{"compound": "Ti5Ir6Zn", "space_group": "C2/m", "system": "neutral Zn-on-Ir antisite (next to 4 Ir, 6 Ti and 2 Zn), 24-atom cell", "method": "DFT-r2SCAN", "mean outward relaxation of the nearest neighbours around the defect [angstrom]": 0.014, "max. displacement of host atoms [angstrom]": 0.096}
{"compound": "Ti3Zr5N8", "space_group": "P2/m, monoclinic", "system": "neutral Zr on the Ti site (site 2 of 3), calculated in a cell of 32 atoms", "method": "DFT-r2SCAN", "mean outward relaxation of the nearest neighbours around the defect [angstrom]": 0.055, "max. displacement of host atoms [angstrom]": 0.056}
{"compound": "Sn2AuSb", "space_group": "R3m, rhombohedral", "system": "neutral Au-site vacancy, calculated in a cell of 28 atoms", "method": "DFT-PBEsol", "mean outward relaxation of the nearest neighbours around the defect [angstrom]": 0.099, "max. displacement of host atoms [angstrom]": 0.296}
{"compound": "Nb4Ta2As3P3", "space_group": "C2, monoclinic", "system": "neutral As on the Nb site (site 3 of 3), calculated in a cell of 36 atoms", "method": "DFT-r2SCAN", "mean outward relaxation of the nearest neighbours around the defect [angstrom]": 0.059, "max. displacement of host atoms [angstrom]": 0.105}
{"compound": "SnGe7SeTe7", "space_group": "P1, triclinic", "system": "neutral Ge-site vacancy (site 6 of 7), calculated in a cell of 32 atoms", "method": "DFT-PBEsol", "mean outward relaxation of the nearest neighbours around the defect [angstrom]": 0.003, "max. displacement of host atoms [angstrom]": 0.346}
{"compound": "InZnF5", "space_group": "C2/c, monoclinic", "system": "neutral F-site vacancy (site 3 of 3), calculated in a cell of 28 atoms", "method": "DFT-r2SCAN", "mean outward relaxation of the nearest neighbours around the defect [angstrom]": 0.060, "max. displacement of host atoms [angstrom]": 0.230}
{"compound": "SnAl5CaBa4", "space_group": "P-6m2, hexagonal", "system": "neutral Ba-site vacancy (14-fold site), calculated in a cell of 33 atoms", "method": "DFT-r2SCAN", "mean outward relaxation of the nearest neighbours around the defect [angstrom]": -0.114, "max. displacement of host atoms [angstrom]": 0.550}
{"compound": "Zn2Rh4TiGe", "space_group": "P4/mmm, tetragonal", "system": "neutral Zn-site vacancy (site 1 of 2), calculated in a cell of 32 atoms", "method": "DFT-r2SCAN", "mean outward relaxation of the nearest neighbours around the defect [angstrom]": -0.024, "max. displacement of host atoms [angstrom]": 0.064}
{"compound": "GaAl4P3As2", "space_group": "Cm, monoclinic", "system": "neutral As-site vacancy (next to 3 Al and 1 Ga), calculated in a cell of 30 atoms", "method": "DFT-r2SCAN", "mean outward relaxation of the nearest neighbours around the defect [angstrom]": -0.198, "max. displacement of host atoms [angstrom]": 0.445}
{"compound": "SrLaIr", "space_group": "P3m1", "system": "neutral La-on-Ir antisite, 27-atom cell", "method": "DFT-r2SCAN", "mean outward relaxation of the nearest neighbours around the defect [angstrom]": 0.529, "max. displacement of host atoms [angstrom]": 1.191}
{"compound": "Cu2GeSeTe2", "space_group": "Cmc21, orthorhombic", "system": "neutral Ge on the Se site, calculated in a cell of 36 atoms", "method": "DFT-r2SCAN", "mean outward relaxation of the nearest neighbours around the defect [angstrom]": -0.035, "max. displacement of host atoms [angstrom]": 0.205}
{"compound": "Al2FeLaO6", "space_group": "R3, rhombohedral", "system": "neutral Al-site vacancy (site 1 of 2), calculated in a cell of 40 atoms", "method": "DFT-r2SCAN", "remark": "not the ground state", "mean outward relaxation of the nearest neighbours around the defect [angstrom]": 0.167, "max. displacement of host atoms [angstrom]": 0.307}